Calculated properties

Task: estimate the transition-state theory on HSE06-D3(BJ)//r²SCAN+rVV10 result for the etch step (*O)3SiF + HCl(g) → (*O)2SiClF + *OH (HCl breaking the Si-O back bond) on a-SiO₂ with 4.1 F atoms/nm² (at the Si that starts bonded to F at 1.56, O at 1.61, O at 1.62 and O at 1.64 Å, whose 1.64 Å bond breaks, 1.45 nm² cell) (remark: r2SCAN+rVV10 missed its lab check on barriers; one patch of a glass that a learned potential made; one site of one small amorphous model; the surface is metastable, as it has a lower form).
Answer: log10 of the rate of crossing the barrier in s⁻¹ (from the gas at 1 Torr, per free site, 25 °C) -19.0, log10 of the rate of crossing the barrier in s⁻¹ (from the gas at 1 Torr, per free site, 250 °C) -9.9, log10 of the rate of crossing the barrier in s⁻¹ (from the gas at 1 Torr, per free site, 600 °C) -4.9, log10 of the rate constant of crossing the barrier in s⁻¹ (from the adsorbed state, 25 °C) -14.8, log10 of the rate constant of crossing the barrier in s⁻¹ (from the adsorbed state, 250 °C) -3.8 and log10 of the rate constant of crossing the barrier in s⁻¹ (from the adsorbed state, 600 °C) 2.0